DFT (r2SCAN) gives Ni2RhS4 (space group P-1) a net magnetization of 0.00 Bohr magnetons per atom. r2SCAN+rVV10 gives RbKSrH4 (space group I4mm) an E_hull of 78 meV/atom, an E_coh of 2.25 eV per atom and a mass density of 2.23 g/cm3. DFT (r2SCAN) gives TaFe2Al5 (space group I4/mmm) a logarithmic volume derivative of the magnetic moment of 1.79 and a bulk modulus under hydrostatic loading of 132 GPa. DFT (r2SCAN) gives V6FeRh (space group Cmmm) (remark: metallic, and in good metals electrons carry most of the heat) a K/G of 2.30, a longitudinal sound velocity of 6.08 km s⁻¹, a shear wave velocity of 3.19 km s⁻¹, a v_m of 3.57 km s⁻¹, a Debye temperature of 452 K and a minimal lattice thermal conductivity (k_min) of 1.3 W/mK. DFT (r2SCAN) predicts that Pt2FeGe (space group Fmmm) has a D(E_F) with spin-orbit interaction of 0.32 per eV per atom. DFT (r2SCAN) predicts that Rb3AmV2O8 (space group P-3m1) has an electron band mass of 22.00 m₀. r2SCAN+U+rVV10 gives Mg2MnI6 (space group P-31m) a Mn-projected spin moment magnitude from a calculation with spin-orbit coupling of 4.62 μB. r2SCAN+rVV10 shifted to the HSE06 gap predicts that C5H11KO8S (space group P2_1) has a direct-transition absorption onset at α = 1 × 10⁴ cm⁻¹ of 7.63 eV, a theoretical energy difference ΔE (absorption onset minus band gap) of 0.48 eV, a direct-transition absorption onset at α = 10 × 10⁴ cm⁻¹ of 8.51 eV, a direct optical absorption coefficient α at λ = 589 nm of 0.00 per μm and a η_max of an ideal 0.5 μm thick solar cell (direct transitions only) of 0.0 %. DFT (r2SCAN) gives Pr2ZnPdO6 (space group P2_1/c) an electron band mass of 1.60 m₀. DFT (r2SCAN) gives Ni6Zn5Ge (space group Immm) a g(E_F) of 0.38 per eV per atom. DFT (r2SCAN) predicts that Sc3Fe4Ge4 (space group Immm) has a largest sphere-integrated spin magnetic moment of 2.55 μB and an energy of the most stable non-altermagnetic spin configuration with respect to the most stable altermagnetic one of -128 meV per magnetic atom. hybrid DFT (HSE06) predicts that KLiZnP2O7 (space group Pmc2_1) has a theoretical smallest direct gap of 6.42 eV and a theoretical band gap with SOC of 6.34 eV. DFT (r2SCAN) predicts that ScMgIn2 (space group P4/mmm) has a scandium 3d occupation number per atom of 2.1, an occupied Sc 3d band centre relative to E_F of -1.47 eV, an indium 5s occupation number per atom of 1.2, an occupied In 5s band centre relative to E_F of -5.81 eV, an indium 5p occupation number per atom of 2.6 and an occupied In 5p band centre relative to E_F of -2.79 eV. DFT (r2SCAN) predicts that vanadium digermanide (VGe2) (space group Fddd) has a net magnetization of 0.06 Bohr magnetons per atom. DFT (r2SCAN) gives Sc4CuC2 (space group Cmcm) (remark: metallic, and in good metals electrons carry most of the heat) a K/G of 2.05, a longitudinal sound velocity of 6.72 km s⁻¹, a shear wave velocity of 3.65 km s⁻¹, a v_m of 4.07 km s⁻¹, a Debye temperature of 481 K and a minimal lattice thermal conductivity (k_min) of 1.2 W/mK. DFT (r2SCAN) gives SrAgO2 (space group C2/m) an electron band mass of 0.70 m₀. DFT (r2SCAN) gives Y6PdSi2 (space group P-62m) a formation energy of -0.60 eV per atom. DFT (r2SCAN) gives HgWO3F2 (space group P21/m) a minimum tungsten–oxygen bond distance d_min of 1.78 angstrom, a minimum tungsten–fluorine bond distance d_min of 2.00 angstrom and a minimum mercury–oxygen bond distance d_min of 2.02 angstrom. r2SCAN+rVV10 predicts that KLiThBr6 (space group P-31c) has an average QTAIM charge of K of 0.86 e, an average QTAIM charge of Li of 0.91 e, an average QTAIM charge of Th of 2.47 e and an average QTAIM charge of Br of -0.71 e. DFT (r2SCAN) gives Sc3Au2Sn (space group Cmmm) a g(E_F) of 0.64 per eV per atom. r2SCAN + SOC predicts that Cs2MgCd2Te4 (space group C2/m) has a valence-band spin splitting of 0.00 meV, a valence-band linear Rashba/Dresselhaus spin-splitting coefficient of 0.00 eV Å, a spin-orbit-induced spin splitting in the conduction band of 0.00 meV and a conduction band spin splitting parameter α_c of 0.00 eV Å. DFT (r2SCAN) predicts that BaZrSi2O7 (space group C2) has an E_hull of 76 meV/atom, an E_coh of 6.63 eV per atom and a mass density of 4.44 g/cm3. hybrid DFT (HSE06) predicts that Cs3BaGe2Cl9 (space group P-3m1) has a theoretical smallest direct gap of 3.32 eV, a theoretical band gap with SOC of 3.22 eV and a theoretical smallest same-k valence-to-conduction gap with SOC of 3.22 eV. DFT (r2SCAN) predicts that TiAgAu (space group P4/nmm) has a R at λ = 450 nm of 55 %, a R at λ = 550 nm of 59 %, a R at λ = 633 nm of 65 % and a R at λ = 650 nm of 66 %.